Simulation summary

double perovskite WCdSr2O6 (space group P21/c), (001) facet, terminated by O over 2 Sr, from the bulk band edges / DFT-HSE06 / CBM depth below vacuum 0.60 eV
TmCsSiS4 (space group P212121), (001) facet, terminated by Cs over S, from the bulk band edges / DFT-HSE06 (remark: 4f levels left out) / CBM depth below vacuum 0.25 eV
Al4CON2 (space group I-42m), (101) facet, terminated by a half-occupied layer of O over Al, from the bulk band edges / DFT-r2SCAN / CBM depth below vacuum 2.98 eV
ZnMg2O3 (space group P-3m1), (10-11) facet, terminated by a half-occupied layer of Zn over O, from the bulk band edges / DFT-HSE06 / CBM depth below vacuum 1.00 eV
AgCuCdSiTe4 (space group I-4), (001) surface, ending in half a plane of AgCu over 2 Te, from the bulk band edges / DFT-HSE06 / CBM depth below vacuum 3.72 eV
VS (space group Cmcm), (010) facet, terminated by S over 2 V, from the bulk band edges / DFT-r2SCAN / CBM depth below vacuum 3.92 eV
GeS2O6 (space group P21/c), (10-1) facet, terminated by O over O and O, from the bulk band edges / DFT-r2SCAN / CBM depth below vacuum 4.49 eV
Ba2Ge2Te5 (space group Pna21), (010) facet, terminated by Te over GeTe, Te and Te, from the bulk band edges / r2SCAN+rVV10 / CBM depth below vacuum 4.40 eV